Simulation summary

WC run on La2Zn5Ga3 intermetallic (P-4m2) (remark: doubtful) finished: average DOS within approximately ±0.2 eV of the Fermi level = 0.366 states/eV per atom
SCAN run on Ge7C (P-43m) finished: average DOS within approximately ±0.2 eV of the Fermi level = 0.083 states/eV per atom